First-principles data

- ordered Hf0.5Ti0.5Ni in R-3m, #166: r2SCAN intraband plasma frequency 2.83 eV, root-mean-square Fermi velocity 3.10 ×10⁵ m/s, resistivity–mean free path product (ρλ) 20.2 ×10⁻¹⁶ Ω m², minimum plasma energy ħω_p 2.56 eV, max. plasma freq. 2.95 eV, resistivity scaling figure of merit ρλ for the best axis 18.9 ×10⁻¹⁶ Ω m²
- SrCa2Pd2Pt7 in R-3m, #166: r2SCAN intraband plasma frequency 3.68 eV, root-mean-square Fermi velocity 4.59 ×10⁵ m/s, resistivity–mean free path product (ρλ) 18.2 ×10⁻¹⁶ Ω m², minimum plasma energy ħω_p 1.86 eV, max. plasma freq. 4.31 eV, resistivity scaling figure of merit ρλ for the best axis 13.6 ×10⁻¹⁶ Ω m²
- Y3Ge2 in P4/mbm, #127: r2SCAN intraband plasma frequency 2.32 eV, root-mean-square Fermi velocity 3.02 ×10⁵ m/s, resistivity–mean free path product (ρλ) 30.0 ×10⁻¹⁶ Ω m², minimum plasma energy ħω_p 1.74 eV, max. plasma freq. 2.56 eV, resistivity scaling figure of merit ρλ for the best axis 25.5 ×10⁻¹⁶ Ω m²
- LaYIn6 in P-6m2, #187: r2SCAN intraband plasma frequency 3.86 eV, root-mean-square Fermi velocity 6.66 ×10⁵ m/s, resistivity–mean free path product (ρλ) 22.9 ×10⁻¹⁶ Ω m², minimum plasma energy ħω_p 3.39 eV, max. plasma freq. 4.67 eV, resistivity scaling figure of merit ρλ for the best axis 16.1 ×10⁻¹⁶ Ω m²
- MnRh6Zn5 in Cmmm, #65: r2SCAN intraband plasma frequency 3.59 eV, root-mean-square Fermi velocity 3.53 ×10⁵ m/s, resistivity–mean free path product (ρλ) 14.9 ×10⁻¹⁶ Ω m², minimum plasma energy ħω_p 3.22 eV, max. plasma freq. 4.14 eV, resistivity scaling figure of merit ρλ for the best axis 11.2 ×10⁻¹⁶ Ω m²
- Zr2Ti in Pnma, #62: r2SCAN intraband plasma frequency 2.33 eV, root-mean-square Fermi velocity 2.15 ×10⁵ m/s, resistivity–mean free path product (ρλ) 21.1 ×10⁻¹⁶ Ω m², minimum plasma energy ħω_p 2.03 eV, max. plasma freq. 2.62 eV, resistivity scaling figure of merit ρλ for the best axis 18.2 ×10⁻¹⁶ Ω m²
- CaAuAl in P4/nmm, #129: r2SCAN intraband plasma frequency 5.32 eV, root-mean-square Fermi velocity 7.15 ×10⁵ m/s, resistivity–mean free path product (ρλ) 13.1 ×10⁻¹⁶ Ω m², minimum plasma energy ħω_p 2.62 eV, max. plasma freq. 6.25 eV, resistivity scaling figure of merit ρλ for the best axis 9.78 ×10⁻¹⁶ Ω m²
- BaAu4In2Ga in R-3m, #166: r2SCAN intraband plasma frequency 5.01 eV, root-mean-square Fermi velocity 8.60 ×10⁵ m/s, resistivity–mean free path product (ρλ) 17.6 ×10⁻¹⁶ Ω m², minimum plasma energy ħω_p 2.30 eV, max. plasma freq. 5.91 eV, resistivity scaling figure of merit ρλ for the best axis 13.0 ×10⁻¹⁶ Ω m²
- Y2Ti2GeSi in P4mm, #99: r2SCAN intraband plasma frequency 2.35 eV, root-mean-square Fermi velocity 3.87 ×10⁵ m/s, resistivity–mean free path product (ρλ) 34.8 ×10⁻¹⁶ Ω m², minimum plasma energy ħω_p 0.20 eV, max. plasma freq. 2.88 eV, resistivity scaling figure of merit ρλ for the best axis 23.2 ×10⁻¹⁶ Ω m²
- SrPtZn2 in R3m, #160: r2SCAN intraband plasma frequency 5.30 eV, root-mean-square Fermi velocity 7.21 ×10⁵ m/s, resistivity–mean free path product (ρλ) 14.1 ×10⁻¹⁶ Ω m², minimum plasma energy ħω_p 3.15 eV, max. plasma freq. 6.10 eV, resistivity scaling figure of merit ρλ for the best axis 11.3 ×10⁻¹⁶ Ω m²
- La2Pt3Ga5 in Ibam, #72: r2SCAN intraband plasma frequency 2.61 eV, root-mean-square Fermi velocity 3.12 ×10⁵ m/s, resistivity–mean free path product (ρλ) 25.3 ×10⁻¹⁶ Ω m², minimum plasma energy ħω_p 2.33 eV, max. plasma freq. 3.07 eV, resistivity scaling figure of merit ρλ for the best axis 19.1 ×10⁻¹⁶ Ω m²
- Sc7Hf2 in P-31m, #162: r2SCAN intraband plasma frequency 2.05 eV, root-mean-square Fermi velocity 1.90 ×10⁵ m/s, resistivity–mean free path product (ρλ) 24.0 ×10⁻¹⁶ Ω m², minimum plasma energy ħω_p 1.75 eV, max. plasma freq. 2.18 eV, resistivity scaling figure of merit ρλ for the best axis 21.4 ×10⁻¹⁶ Ω m²
- Ti8Rh3Pd in P4/mmm, #123: r2SCAN intraband plasma frequency 3.50 eV, root-mean-square Fermi velocity 3.89 ×10⁵ m/s, resistivity–mean free path product (ρλ) 16.0 ×10⁻¹⁶ Ω m², minimum plasma energy ħω_p 2.43 eV, max. plasma freq. 3.93 eV, resistivity scaling figure of merit ρλ for the best axis 12.7 ×10⁻¹⁶ Ω m²
- BaTiRhP2 in I-4m2: r2SCAN intraband plasma frequency 2.79 eV, root-mean-square Fermi velocity 3.95 ×10⁵ m/s, resistivity–mean free path product (ρλ) 25.5 ×10⁻¹⁶ Ω m², minimum plasma energy ħω_p 1.36 eV, max. plasma freq. 3.28 eV, resistivity scaling figure of merit ρλ for the best axis 18.6 ×10⁻¹⁶ Ω m²
- Y2NbRuSi2 in P-4m2: r2SCAN intraband plasma frequency 2.63 eV, root-mean-square Fermi velocity 3.08 ×10⁵ m/s, resistivity–mean free path product (ρλ) 23.4 ×10⁻¹⁶ Ω m², minimum plasma energy ħω_p 1.50 eV, max. plasma freq. 3.04 eV, resistivity scaling figure of merit ρλ for the best axis 18.0 ×10⁻¹⁶ Ω m²
- BaAu2AlSe4 in I222, #23: r2SCAN+rVV10 intraband plasma frequency 2.17 eV, root-mean-square Fermi velocity 3.85 ×10⁵ m/s, resistivity–mean free path product (ρλ) 43.2 ×10⁻¹⁶ Ω m², minimum plasma energy ħω_p 2.13 eV, max. plasma freq. 2.22 eV, resistivity scaling figure of merit ρλ for the best axis 38.1 ×10⁻¹⁶ Ω m²
- Hf3Ru2Zn in P4/mmm, #123: r2SCAN intraband plasma frequency 2.16 eV, root-mean-square Fermi velocity 4.94 ×10⁵ m/s, resistivity–mean free path product (ρλ) 58.2 ×10⁻¹⁶ Ω m², minimum plasma energy ħω_p 2.08 eV, max. plasma freq. 2.19 eV, resistivity scaling figure of merit ρλ for the best axis 57.0 ×10⁻¹⁶ Ω m²
- Sc6Cu5Ag in Cmmm, #65: r2SCAN intraband plasma frequency 4.85 eV, root-mean-square Fermi velocity 4.97 ×10⁵ m/s, resistivity–mean free path product (ρλ) 10.9 ×10⁻¹⁶ Ω m², minimum plasma energy ħω_p 4.78 eV, max. plasma freq. 4.98 eV, resistivity scaling figure of merit ρλ for the best axis 10.5 ×10⁻¹⁶ Ω m²
- Y2CuSe in Cmcm: r2SCAN intraband plasma frequency 2.97 eV, root-mean-square Fermi velocity 3.88 ×10⁵ m/s, resistivity–mean free path product (ρλ) 23.2 ×10⁻¹⁶ Ω m², minimum plasma energy ħω_p 1.76 eV, max. plasma freq. 3.55 eV, resistivity scaling figure of merit ρλ for the best axis 16.6 ×10⁻¹⁶ Ω m²
- In7Ga5 in Pmm2, #25: r2SCAN intraband plasma frequency 8.74 eV, root-mean-square Fermi velocity 12.7 ×10⁵ m/s, resistivity–mean free path product (ρλ) 8.63 ×10⁻¹⁶ Ω m², minimum plasma energy ħω_p 7.93 eV, max. plasma freq. 9.19 eV, resistivity scaling figure of merit ρλ for the best axis 7.89 ×10⁻¹⁶ Ω m²
- Ca6AuN in C2/m: r2SCAN+rVV10 intraband plasma frequency 2.58 eV, root-mean-square Fermi velocity 3.56 ×10⁵ m/s, resistivity–mean free path product (ρλ) 27.9 ×10⁻¹⁶ Ω m², minimum plasma energy ħω_p 2.30 eV, max. plasma freq. 2.92 eV, resistivity scaling figure of merit ρλ for the best axis 21.9 ×10⁻¹⁶ Ω m²
- SrNb2F11 in Ibam, #72: r2SCAN intraband plasma frequency 0.39 eV, root-mean-square Fermi velocity 1.19 ×10⁵ m/s, resistivity–mean free path product (ρλ) 402 ×10⁻¹⁶ Ω m², minimum plasma energy ħω_p 0.07 eV, max. plasma freq. 0.59 eV, resistivity scaling figure of merit ρλ for the best axis 181 ×10⁻¹⁶ Ω m²
- Sr2Pd3Ga4Si in P-4m2, #115: r2SCAN intraband plasma frequency 4.47 eV, root-mean-square Fermi velocity 5.69 ×10⁵ m/s, resistivity–mean free path product (ρλ) 14.7 ×10⁻¹⁶ Ω m², minimum plasma energy ħω_p 2.17 eV, max. plasma freq. 5.25 eV, resistivity scaling figure of merit ρλ for the best axis 10.8 ×10⁻¹⁶ Ω m²
- ZrAgIn in P63/mmc: r2SCAN intraband plasma frequency 4.41 eV, root-mean-square Fermi velocity 4.54 ×10⁵ m/s, resistivity–mean free path product (ρλ) 12.1 ×10⁻¹⁶ Ω m², minimum plasma energy ħω_p 2.74 eV, max. plasma freq. 6.58 eV, resistivity scaling figure of merit ρλ for the best axis 5.47 ×10⁻¹⁶ Ω m²